Computed values

BeCdSn2As4 [I-42m] / DFT (PBEsol) / volume: 25 Å³ per atom
Cs4Ta3BiO12 [Im-3m] / DFT (r2SCAN) / calculated band gap: 0.0 eV
Pt4Ag [I4/m] / v2-sregTM / density of states within about 0.4 eV of the Fermi level: 1.084 states/eV per atom
ordered Ga1.5Al0.5NP [Amm2] / DFT (r2SCAN) / lattice constant a: 3.505 Å / lattice constant b: 7.063 Å / lattice constant c: 9.877 Å
NaHgSe [C2/m] / DFT-LDA / hole mass (harmonic mean over directions): 0.569 m_e
InGaZnO4 [R3m], (11-20) surface plane, 6.6 Å film / DFT (PBEsol) / calculated band gap: 1.6 eV [lab value: bulk InGaZnO4 (R-3m): band gap 3.5 eV (single crystal)]
HfZrTiPtAu2Al3 [Pm] / DFT (PBEsol) / volume: 17 Å³ per atom
Sc3Pd2Zn [P4/mmm], (110) surface, 9.3 Å film / hybrid DFT (HSE06) / density of states within about 0.2 eV of the Fermi level: 0.579 states/eV per atom
Mn7RuN8 [Fmmm], close pair / DFT (r2SCAN) (remark: not the ground state) / shortest distance between the two Ru atoms: 3.110 Å
Cu2Sn [P4/nmm], Sn-site Cd (Cd_{Sn}), 1 in 8 / DFT (r2SCAN) / lattice constant a: 3.869 Å / lattice constant c: 6.257 Å / mean distance from the doped site to its 9 nearest neighbours: 2.761 Å / change in volume per atom: -0.521 %
Pt9Pd2Sb [P4/mmm] / hybrid DFT (HSE06) / density of states within about 0.4 eV of the Fermi level: 0.838 states/eV per atom
Rb2ZrBr3Cl3 [Fmm2] / DFT (PBEsol) / highest zone-centre vibration of the computed cell: 312.1 cm⁻¹